{"compound": "the reactant complex of the gas-phase insertion RhCl(PF3)2 + SiF2 → Rh(SiClF2)(PF3)2", "system": "singlet", "method": "ωB97X-D3(BJ)", "Rh-Cl distance (bond that the reaction breaks) [Å]": 2.33, "Rh-Cl Mayer bond order (bond that the reaction breaks)": 0.74, "Rh-Si distance (bond that the reaction forms) [Å]": 2.16, "Rh-Si Mayer bond order (bond that the reaction forms)": 1.38, "Si-Cl distance (bond that the reaction forms) [Å]": 4.49, "Si-Cl Mayer bond order (bond that the reaction forms)": 0.09}
{"compound": "bare C54-TiSi2(001)", "system": "C atom (bonded to H and 2 C; 3.0 Å above the adsorbate-free surface's top heavy atom) of intact adsorbed pyridine, coverage 0.64 per nm²", "method": "PBEsol ΔSCF on r2SCAN+rVV10 geometries", "remark": "its lab check passed, but had no case like this; the thin slab distorts; the surface is metastable, as it has a lower form", "core-level C 1s binding energy (from the Fermi level, calibrated to one measured line) [eV]": 284.37}